Calculated properties

Task: estimate the HSE06 ΔSCF on r2SCAN+rVV10 geometries result for a surface Hf atom (bonded to 6 O, and to N of the adsorbate; 1.8 Å below the adsorbate-free surface's top heavy atom) beside intact adsorbed NMe3 on hydroxylated monoclinic HfO2(-111), with 2.3 terminal OH and 2.3 bridging OH per nm² (coverage 0.76 per nm²) (remark: its lab check passed, but had no case like this; its calibration, in a metal, may not carry over; less sure for a transition metal in a compound).
Answer: Hf 4f7/2 XPS binding energy referred to the vacuum level of the surface before adsorption and calibrated to a single measured peak 21.18 eV